First-principles data

Q: What does r²SCAN+rVV10 give for Tl3AtF2 (space group #11)?
A: The EFG tensor eigenvalue Vzz for At is 8.89 ×10²¹ V/m², the EFG asymmetry (At) is 0.96, the EFG tensor eigenvalue Vzz for F is 1.87 ×10²¹ V/m² and the EFG asymmetry (F) is 0.32.

Q: What does r²SCAN+rVV10 give for NaTlBa2Br6 (space group R3)?
A: The EFG tensor eigenvalue Vzz for Na is 0.092 ×10²¹ V/m², the EFG asymmetry (Na) is 0.00, the Na quadrupolar coupling constant CQ (absolute value) is 0.231 MHz, the highest-frequency Na NQR line is 0.116 MHz, the EFG tensor eigenvalue Vzz for Tl is 3.90 ×10²¹ V/m² and the EFG asymmetry (Tl) is 0.00.

Task: estimate the r²SCAN+rVV10 result for La2WTe6O18 (space group P3c1).
Answer: EFG tensor eigenvalue Vzz for W -5.21 ×10²¹ V/m² and EFG asymmetry (W) 0.00

Q: What does r2SCAN give for FeCo14Ga (space group #65)?
A: The EFG tensor eigenvalue Vzz for Fe is 1.31 ×10²¹ V/m², the EFG asymmetry (Fe) is 0.31, the EFG tensor eigenvalue Vzz for Ga is 1.14 ×10²¹ V/m², the EFG asymmetry (Ga) is 0.12, the Ga quadrupolar coupling constant CQ (absolute value) is 4.71 MHz and the highest-frequency Ga NQR line is 2.36 MHz.

Task: estimate the r2SCAN result for CrGeOS (space group #8).
Answer: EFG tensor eigenvalue Vzz for Cr -2.10 ×10²¹ V/m², EFG asymmetry (Cr) 0.40, Cr quadrupolar coupling constant CQ (absolute value) 7.62 MHz, highest-frequency Cr NQR line 3.91 MHz, EFG tensor eigenvalue Vzz for Ge -16.2 ×10²¹ V/m² and EFG asymmetry (Ge) 0.59

Task: estimate the r2SCAN result for Sc6PtAs2S3 (space group #12).
Answer: EFG tensor eigenvalue Vzz for As -0.82 ×10²¹ V/m², EFG asymmetry (As) 0.46, As quadrupolar coupling constant CQ (absolute value) 6.19 MHz and highest-frequency As NQR line 3.20 MHz

Task: estimate the r2SCAN result for BaSn2O3 (space group #52).
Answer: EFG tensor eigenvalue Vzz for Ba 18.8 ×10²¹ V/m², EFG asymmetry (Ba) 0.93, Ba quadrupolar coupling constant CQ (absolute value) 108 MHz, highest-frequency Ba NQR line 61.0 MHz, EFG tensor eigenvalue Vzz for Sn -25.5 ×10²¹ V/m² and EFG asymmetry (Sn) 0.40

Q: What does r²SCAN+rVV10 give for CuGaGeTe4 (space group #82)?
A: The EFG tensor eigenvalue Vzz for Te is -42.7 ×10²¹ V/m² and the EFG asymmetry (Te) is 0.91.

Q: What does r2SCAN give for Ni6CuAl (space group #123)?
A: The EFG tensor eigenvalue Vzz for Cu is -0.44 ×10²¹ V/m², the EFG asymmetry (Cu) is 0.00, the Cu quadrupolar coupling constant CQ (absolute value) is 2.32 MHz, the highest-frequency Cu NQR line is 1.16 MHz, the EFG tensor eigenvalue Vzz for Al is -0.22 ×10²¹ V/m² and the EFG asymmetry (Al) is 0.00.

Task: estimate the r2SCAN result for Pt5Cu2Al (space group #55).
Answer: EFG tensor eigenvalue Vzz for Cu 0.96 ×10²¹ V/m², EFG asymmetry (Cu) 0.65, Cu quadrupolar coupling constant CQ (absolute value) 5.12 MHz, highest-frequency Cu NQR line 2.74 MHz, EFG tensor eigenvalue Vzz for Al 1.62 ×10²¹ V/m² and EFG asymmetry (Al) 0.73

Q: What does r²SCAN+rVV10 give for Rb2LiNbSe4 (space group Fddd)?
A: The EFG tensor eigenvalue Vzz for Rb is 3.14 ×10²¹ V/m², the EFG asymmetry (Rb) is 0.78, the Rb quadrupolar coupling constant CQ (absolute value) is 10.1 MHz, the highest-frequency Rb NQR line is 5.55 MHz, the EFG tensor eigenvalue Vzz for Li is -0.044 ×10²¹ V/m² and the EFG asymmetry (Li) is 0.54.

Q: What does r2SCAN give for TaFeP2 (space group #62)?
A: The EFG tensor eigenvalue Vzz for Ta is 6.04 ×10²¹ V/m², the EFG asymmetry (Ta) is 0.28, the Ta quadrupolar coupling constant CQ (absolute value) is 463 MHz, the highest-frequency Ta NQR line is 98.4 MHz, the EFG tensor eigenvalue Vzz for Fe is -5.34 ×10²¹ V/m² and the EFG asymmetry (Fe) is 0.10.

Q: What does r²SCAN+rVV10 give for Bi3MnSe6 (space group #11)?
A: The EFG tensor eigenvalue Vzz for Mn is -0.90 ×10²¹ V/m², the EFG asymmetry (Mn) is 0.62, the Mn quadrupolar coupling constant CQ (absolute value) is 7.21 MHz and the highest-frequency Mn NQR line is 2.03 MHz.

Q: What does r²SCAN+U give for Zr3VF15 (space group R-3c)?
A: The EFG tensor eigenvalue Vzz for Zr is -3.45 ×10²¹ V/m², the EFG asymmetry (Zr) is 0.22, the Zr quadrupolar coupling constant CQ (absolute value) is 14.7 MHz, the highest-frequency Zr NQR line is 4.36 MHz, the EFG tensor eigenvalue Vzz for V is 8.20 ×10²¹ V/m² and the EFG asymmetry (V) is 0.00.

Q: What does r2SCAN give for AuIn2S3Cl (space group #166)?
A: The EFG tensor eigenvalue Vzz for S is 1.82 ×10²¹ V/m², the EFG asymmetry (S) is 0.29, the S quadrupolar coupling constant CQ (absolute value) is 3.06 MHz, the highest-frequency S NQR line is 1.55 MHz, the EFG tensor eigenvalue Vzz for Cl is -1.31 ×10²¹ V/m² and the EFG asymmetry (Cl) is 0.00.

Task: estimate the r²SCAN+rVV10 result for Fr6H5F (space group #12).
Answer: EFG tensor eigenvalue Vzz for F 0.048 ×10²¹ V/m² and EFG asymmetry (F) 0.38

Q: What does r2SCAN give for Ni2In-type FeNiGe?
A: The EFG tensor eigenvalue Vzz for Fe is -5.56 ×10²¹ V/m², the EFG asymmetry (Fe) is 0.48, the EFG tensor eigenvalue Vzz for Ni is 0.62 ×10²¹ V/m², the EFG asymmetry (Ni) is 0.91, the Ni quadrupolar coupling constant CQ (absolute value) is 2.42 MHz and the highest-frequency Ni NQR line is 1.37 MHz.

Task: estimate the r2SCAN result for La2YCu2 (space group P4/mbm).
Answer: EFG tensor eigenvalue Vzz for La -5.63 ×10²¹ V/m², EFG asymmetry (La) 0.40, La quadrupolar coupling constant CQ (absolute value) 28.1 MHz, highest-frequency La NQR line 5.91 MHz, EFG tensor eigenvalue Vzz for Y 0.77 ×10²¹ V/m² and EFG asymmetry (Y) 0.00

Q: What does r²SCAN+U+rVV10 give for MnCrI4 (space group #12)?
A: The EFG tensor eigenvalue Vzz for Mn is -2.42 ×10²¹ V/m², the EFG asymmetry (Mn) is 0.02, the Mn quadrupolar coupling constant CQ (absolute value) is 19.3 MHz, the highest-frequency Mn NQR line is 5.79 MHz, the EFG tensor eigenvalue Vzz for Cr is 8.93 ×10²¹ V/m² and the EFG asymmetry (Cr) is 0.07.

Q: What does r²SCAN+U give for CaCrSi2O6 (space group #61)?
A: The EFG tensor eigenvalue Vzz for Ca is 2.47 ×10²¹ V/m², the EFG asymmetry (Ca) is 0.45, the Ca quadrupolar coupling constant CQ (absolute value) is 2.44 MHz, the highest-frequency Ca NQR line is 0.512 MHz, the EFG tensor eigenvalue Vzz for Cr is 3.80 ×10²¹ V/m² and the EFG asymmetry (Cr) is 0.11.

Task: estimate the r2SCAN result for YSc2ZnO (space group #123).
Answer: EFG tensor eigenvalue Vzz for Y -0.87 ×10²¹ V/m², EFG asymmetry (Y) 0.00, EFG tensor eigenvalue Vzz for Sc -2.52 ×10²¹ V/m², EFG asymmetry (Sc) 0.10, Sc quadrupolar coupling constant CQ (absolute value) 13.4 MHz and highest-frequency Sc NQR line 2.87 MHz

Q: What does r2SCAN give for Ca2Ni4GaGe3 (space group #115)?
A: The EFG tensor eigenvalue Vzz for Ca is 0.80 ×10²¹ V/m², the EFG asymmetry (Ca) is 0.44, the Ca quadrupolar coupling constant CQ (absolute value) is 0.793 MHz, the highest-frequency Ca NQR line is 0.167 MHz, the EFG tensor eigenvalue Vzz for Ga is -4.11 ×10²¹ V/m² and the EFG asymmetry (Ga) is 0.00.

Q: What does r2SCAN give for SrBiCuOSe2 (space group #11)?
A: The EFG tensor eigenvalue Vzz for Sr is 4.31 ×10²¹ V/m², the EFG asymmetry (Sr) is 0.94, the Sr quadrupolar coupling constant CQ (absolute value) is 31.8 MHz, the highest-frequency Sr NQR line is 4.90 MHz, the EFG tensor eigenvalue Vzz for Bi is -40.2 ×10²¹ V/m² and the EFG asymmetry (Bi) is 0.28.

Task: estimate the r2SCAN result for Y2Pt4Ga3Sn (space group #115).
Answer: EFG tensor eigenvalue Vzz for Y 5.15 ×10²¹ V/m², EFG asymmetry (Y) 0.11, EFG tensor eigenvalue Vzz for Sn -7.76 ×10²¹ V/m² and EFG asymmetry (Sn) 0.00

Q: What does r2SCAN give for V2Pd9Sn (space group #123)?
A: The EFG tensor eigenvalue Vzz for V is -2.52 ×10²¹ V/m², the EFG asymmetry (V) is 0.00, the V quadrupolar coupling constant CQ (absolute value) is 3.17 MHz, the highest-frequency V NQR line is 0.679 MHz, the EFG tensor eigenvalue Vzz for Sn is 0.86 ×10²¹ V/m² and the EFG asymmetry (Sn) is 0.00.

Task: estimate the r2SCAN result for LaCuGaAl2 (space group #44).
Answer: EFG tensor eigenvalue Vzz for La 6.05 ×10²¹ V/m², EFG asymmetry (La) 0.07, La quadrupolar coupling constant CQ (absolute value) 30.2 MHz, highest-frequency La NQR line 6.46 MHz, EFG tensor eigenvalue Vzz for Cu -0.28 ×10²¹ V/m² and EFG asymmetry (Cu) 0.36

Q: What does r2SCAN give for Sc4Pb2N (space group #139)?
A: The EFG tensor eigenvalue Vzz for Pb is -7.61 ×10²¹ V/m², the EFG asymmetry (Pb) is 0.00, the EFG tensor eigenvalue Vzz for N is 1.44 ×10²¹ V/m², the EFG asymmetry (N) is 0.00, the N quadrupolar coupling constant CQ (absolute value) is 0.712 MHz and the highest-frequency N NQR line is 0.534 MHz.

Q: What does r2SCAN give for Nb2PtN (space group #63)?
A: The EFG tensor eigenvalue Vzz for N is -0.71 ×10²¹ V/m², the EFG asymmetry (N) is 0.05, the N quadrupolar coupling constant CQ (absolute value) is 0.351 MHz and the highest-frequency N NQR line is 0.268 MHz.

Q: What does r²SCAN+rVV10 give for TlYIn2Cl6 (space group #14)?
A: The EFG tensor eigenvalue Vzz for Tl is -5.73 ×10²¹ V/m², the EFG asymmetry (Tl) is 0.92, the EFG tensor eigenvalue Vzz for Y is -1.51 ×10²¹ V/m², the EFG asymmetry (Y) is 0.59, the EFG tensor eigenvalue Vzz for In is -1.57 ×10²¹ V/m² and the EFG asymmetry (In) is 0.61.

Task: estimate the r²SCAN+rVV10 result for HgIn2TeS3 (space group #1).
Answer: EFG tensor eigenvalue Vzz for Te -15.2 ×10²¹ V/m² and EFG asymmetry (Te) 0.30

Q: What does r2SCAN give for Sr2YTcO6 (space group #14)?
A: The EFG tensor eigenvalue Vzz for Sr is -3.89 ×10²¹ V/m², the EFG asymmetry (Sr) is 0.66, the Sr quadrupolar coupling constant CQ (absolute value) is 28.7 MHz, the highest-frequency Sr NQR line is 4.61 MHz, the EFG tensor eigenvalue Vzz for Y is -3.36 ×10²¹ V/m² and the EFG asymmetry (Y) is 0.64.

Q: What does r2SCAN give for YHf2Ru3 (space group #123)?
A: The EFG tensor eigenvalue Vzz for Y is -3.01 ×10²¹ V/m², the EFG asymmetry (Y) is 0.00, the EFG tensor eigenvalue Vzz for Hf is 1.56 ×10²¹ V/m², the EFG asymmetry (Hf) is 0.00, the Hf quadrupolar coupling constant CQ (absolute value) is 127 MHz and the highest-frequency Hf NQR line is 27.3 MHz.